Ta3Cr3N [No. 227] was studied in DFT (r2SCAN), where its d ln M/d ln V equals 9.39 and its B equals 255 GPa.
Pb2AuI7 [P-1] was studied in r2SCAN+SOC, where its hole-band spin splitting equals 0.00 meV, its spin-splitting parameter α of the valence band equals 0.00 eV Å, its SOC-induced conduction-band spin splitting equals 0.00 meV and its spin-splitting parameter α of the conduction band equals 0.00 eV Å.
Within DFT (r2SCAN), LiZrO(PO4) [C2/c] is found to have an average Li Bader charge of 0.91 e, an average Zr Bader charge of 2.77 e, an average P Bader charge of 3.90 e and an average O Bader charge of -1.52 e.
NaLiNb2O4 [No. 164] was studied in DFT (r2SCAN), where its electron effective mass in the ab plane equals 2.3 m₀ and its m_e*[001] equals 2.4 m₀.
ZrTi2Nb [No. 123] was studied in DFT (r2SCAN) (remark: metallic, and in good metals electrons carry most of the heat), where its B/G equals 3.46, its longitudinal wave speed c_L equals 4.97 km s⁻¹, its speed of sound (transverse waves) equals 2.27 km s⁻¹, its average speed of sound equals 2.56 km s⁻¹, its Debye temperature equals 284 K and its minimum lattice thermal conductivity κ_min equals 0.74 W/mK.
Within DFT (r2SCAN), MnS2 [Pnnm] is found to have a 44 component of the elastic stiffness tensor in Voigt notation of 40.7 GPa, a 55 component of the elastic stiffness tensor in Voigt notation of 35.3 GPa and a 66 component of the elastic stiffness tensor in Voigt notation of 29.5 GPa.
Ti2GaSb3 [No. 115] was studied in DFT (r2SCAN), where its average interband contribution to Im(ε) in the 800–2500 nm range equals 21.
Within DFT (r2SCAN), Ta4GaC3 [No. 194] is found to have a CIELAB lightness L* of 81, a CIELAB a* of -4, a CIELAB b* of 2 and a metric chroma C*_ab of 4.
Ta6MoIr [No. 139] was studied in DFT (r2SCAN), where its compression modulus equals 237 GPa.
Within r2SCAN+rVV10, CsTlCl3 [No. 87] is found to have an electron band mass of 0.42 m₀.
TlAg2RuCl6 [No. 148] was studied in hybrid DFT (HSE06), where its maximum absolute local magnetic moment on Ru (atomic-sphere integration) equals 0.77 μ_B.
Cr5Fe3 [No. 65] was studied in DFT (r2SCAN), where its average Cr Bader charge equals 0.05 e and its average Fe Bader charge equals -0.08 e.
Ru4Al3P [No. 47] was studied in DFT (r2SCAN), where its volume equals 12.9 A^3/atom.
Na2InCrSe4 [No. 10] was studied in r2SCAN shifted to the HSE06 gap, where its calculated optical absorption onset relative to E_g equals 0.44 eV, its direct absorption edge (α = 10 μm⁻¹) equals 2.44 eV, its direct contribution to the absorption coefficient at 589 nm equals 1.3 per μm and its limiting efficiency of a 0.5-micrometre-thick solar cell based on the direct absorption spectrum equals 16.7 %.
Y5Au [No. 12] was studied in DFT (r2SCAN), where its 44 component of the elastic stiffness tensor in Voigt notation equals 32.7 GPa, its 55 component of the elastic stiffness tensor in Voigt notation equals 26.2 GPa, its 66 component of the elastic stiffness tensor in Voigt notation equals 31.3 GPa, its 15 component of the elastic stiffness tensor in Voigt notation equals -4.1 GPa, its 25 component of the elastic stiffness tensor in Voigt notation equals -4.2 GPa and its 35 component of the elastic stiffness tensor in Voigt notation equals 9.4 GPa.
Ti2V3Cr [No. 166] was studied in DFT (r2SCAN), where its on-site magnetic moment m_Ti equals 0.34 μ_B, its on-site magnetic moment m_V equals 0.65 μ_B and its on-site magnetic moment m_Cr equals -1.39 μ_B.
Within DFT (r2SCAN), YMg3 [No. 221] is found to have an abs. cross section per particle volume (small sphere in water, 400–700 nm) of 24 μm²/μm³ and an abs. cross section per particle volume (small sphere in water, 700–1350 nm) of 5.6 μm²/μm³.
LTO La2NiO4 was studied in r2SCAN+U, where its per-atom electron population of the occupied La(5d) states equals 1.2, its centre of gravity of the occupied La 5d states with respect to the top of the valence band equals -3.30 eV, its per-atom electron population of the occupied La(4f) states equals 0.2, its centre of gravity of the occupied La 4f states with respect to the top of the valence band equals -2.43 eV, its per-atom electron population of the occupied Ni(3d) states equals 8.2 and its centre of gravity of the occupied Ni 3d states with respect to the top of the valence band equals -2.88 eV.
Within DFT (r2SCAN), HfBe13 [No. 226] is found to have a shear modulus of elasticity of 139 GPa, a modulus of elasticity in tension of 307 GPa, a Poisson ratio of 0.10, a density ρ of 3.99 g/cm3, a B of 129 GPa and an A_U of 0.07. Experimentally, it has a density of 3.93 g/cm³ (X-ray).
Within DFT (r2SCAN), LaAu2Al4 [Pnma] is found to have a per-atom electron population of the occupied La(5d) states of 2.6, an occupied La 5d band center relative to the Fermi level of -2.76 eV, a per-atom electron population of the occupied La(4f) states of 0.2, an occupied La 4f band center relative to the Fermi level of -1.82 eV, a per-atom electron population of the occupied Au(5d) states of 9.5 and an occupied Au 5d band center relative to the Fermi level of -5.95 eV.
Within DFT (r2SCAN), Pt12CuSn3 [P4/mmm] is found to have an interband part of Im ε(ω) at a photon energy of 3 eV of 17 and an interband part of Im ε(ω) at a photon energy of 5 eV of 6.7.
Within DFT (r2SCAN), 237Np Mössbauer spectroscopy of LiNpF6 [No. 12] is found to have a chemical isomer shift of neptunium with respect to NpAl2 of -39 mm/s.
Tl3Y2ScTe6 [No. 12] was studied in r2SCAN+rVV10 shifted to the HSE06 gap, where its index of refraction for b-polarized light (589 nm) equals 3.54, its a-axis refractive index at 589 nm equals 3.54 and its refractive index along c* at a wavelength of 589 nm equals 3.62.
Within r2SCAN+rVV10, La3As2Te [No. 71] is found to have an average La Bader charge of 1.62 e, an average As Bader charge of -1.76 e and an average Te Bader charge of -1.34 e.